Simulation summary

Crystal, Symmetry, Theory, Remark, Maximum zone-center phonon frequency (no LO-TO splitting) [cm^-1]
tetragonal CuIr6Fe, "P4/mmm, tetragonal", DFT (PBEsol), without LO-TO splitting, 225
tetragonal GaInLi2Se4, "I-42m, tetragonal", PET-OMAD-S (machine-learned potential), without LO-TO splitting, 409
trigonal Zn4S2SeTe, "P3m1, trigonal", DFT (PBEsol), without LO-TO splitting, 325
Ti3SiC, Cmcm, DFT (PBEsol), without LO-TO splitting, 642
monoclinic NiCoSc2O6, "P2_1/c, monoclinic", MACE-MPA-0 (machine-learned potential), without LO-TO splitting, 535
cubic PbHgSrBa, "F-43m, cubic", DFT (PBEsol), without LO-TO splitting, 98
cubic Fe2NbSi, "Fm-3m, cubic", vdW-DF2, without LO-TO splitting, 264
orthorhombic Al4CuPtEu2, "Amm2, orthorhombic", SevenNet-l3i5 (machine-learned potential), without LO-TO splitting, 298
tetragonal V8Ge, "I4/mmm, tetragonal", SevenNet-0 (machine-learned potential), without LO-TO splitting, 227
trigonal CoTaBaO6, "P312, trigonal", MACE-MPA-0 (machine-learned potential), without LO-TO splitting, 661
tetragonal MoNb2N3, "I4/mmm, tetragonal", PET-OMat-S (machine-learned potential), without LO-TO splitting, 624
orthorhombic AgScCaTe3, "Cmcm, orthorhombic", DFT (PBEsol), without LO-TO splitting, 223
triclinic Re2Sc2BC2, "P1, triclinic", SevenNet-0 (machine-learned potential), without LO-TO splitting, 757
tetragonal Al4NiCuRu2, "P4mm, tetragonal", DFT (PBEsol), without LO-TO splitting, 363
tetragonal InLiGeS4, "I-4, tetragonal", DFT (PBEsol), without LO-TO splitting, 388
rhombohedral Al8As7Sb, "R3, rhombohedral", DFT (PBEsol), without LO-TO splitting, 342